crystal	case	theory	remark	energy change from the bare film (per pair of charges put on the faces, taking up HF and giving off H2O, negative if favorable) [eV]
a free-standing (011) film of 8 cation layers cut from polar orthorhombic (Pca21) HfO2	polar axis c, with 1 × (F⁻ added on the positive face and O replaced by F on the negative face) per 37 Å² cell	r2SCAN on r2SCAN+rVV10 geometries	not checked against measurements; the bare film is only metastable	-4.040